With rev-vdW-DF2, we obtain for WTiMo2Te8 (space group Cm) (biaxially strained by +1% in the (100) plane) a mean atomic volume of 26 A^3/atom.